Calculated properties

| Compound | System | Functional | Remark | Result |
|---|---|---|---|---|
| isolated slab with 6 metal-atom layers built from bulk ferroelectric Pca21 ZrO2 in the (010) orientation | polar axis along c, clean surfaces | HSE06 on r2SCAN+rVV10 geometries | not checked against measurements; the k-mesh can miss a band edge | E_vac − E_VBM averaged over both surfaces 8.10 eV; E_ea averaged over the two sides 2.93 eV; theoretical E_g (counting any surface states) 5.17 eV |
| amorphous Si40C44H60 (SiC:H, [H] = 42 at.%) | one He atom | PBE0-D3(BJ) on r2SCAN+rVV10 geometries | not checked against measurements; the glass is a bond-switching model | median lowest-site insertion energy E_ins (5 cells, free-gas reference, negative = bound) -0.02 eV |
| InGaZnO4 (amorphous, low density, 4.75 g/cm³) | Zn atom (bonded to 4 O; 3.30 Å from the defect) at an O vacancy holding one H (charge -1; as H on metal; the missing O was bonded to 2 In and 1 Ga; nearest metals Ga at 1.9 Å, In at 2.0 Å, In at 2.2 Å, Zn at 3.3 Å and Zn at 3.4 Å) | HSE06 on r2SCAN geometries | such values missed their lab check; a learned potential made the glass; the structure isn't a minimum in HSE06; metals trap two of the electrons, and in HSE06 such forms are almost never as stable as charge +1 | ⁶⁷Zn NMR quadrupolar coupling parameter C_Q 40.9 MHz |
| bare Cu(111) | one impact of a neutral 25 eV Ar atom, incident along the normal, aimed at a point 0.1 Å from the middle of the widest gap between the top atoms, on a line that passes 1.36 Å from Cu at the top and 1.47 Å from Cu at the top, slab at 0 K | r2SCAN molecular dynamics | not checked against measurements; one trajectory, not a mean | number of ruptured substrate bonds in the final configuration 0.00 |
| solution reaction H2O2 + Ge(OH)3(NHGe(OH)3) → Ge(OH)3(OOH) + Ge(OH)3(NH2) (solvent: water) | in pure water, 1 M undissociated molecules, continuum solvation only | ωB97M-V/SMD//B3LYP-D4 | checked against only a few measurements | free-energy change ΔG from reactants to products at 25 °C -1.3 kJ/mol; electronic energy of reaction 10.8 kJ/mol |
| gas-phase ion-pair formation e⁻ + Al(nPr)Cl2 → AlCl2⁻ + nPr⁺ (rearranged) + e⁻ | - | B2GP-PLYP-D3(BJ)//ωB97X-D3(BJ) | not checked against measurements | 0 K thermochemical limit for the reaction 8.25 eV |
| interstitial In atom in organosilicate glass (SiCOH) with one methyl per three Si atoms | charge state +1, E_F at midgap, averaged over the lowest-energy site of each cell | DFT (r2SCAN) | not checked against measurements; the glass is a bond-switching model | heat of solution relative to bulk In 0.82 eV; solution energy referenced to the isolated In atom -1.58 eV |
| amorphous MoO3 with an OH density of 4.1 nm⁻², as a model of native Mo oxide | MoO2Cl2 adsorbed on a full inhibitor layer of butylphosphonic acid (bound by BuPO3H2 + OH* → PC4H10O3* + H2O; 3.4 per nm²), less one molecule per cell,, simulation cell cross-section 1.46 nm² | transition-state theory on ωB97M-V//r2SCAN+rVV10 | not checked against measurements; one patch of a glass that a learned potential made; the reference layer relaxed to a lower form; with estimated vibrations | log10 of the rate coefficient for molecular desorption in s⁻¹ at 250 °C 11.1; log10 of the rate coefficient for molecular desorption in s⁻¹ at 400 °C 12.7 |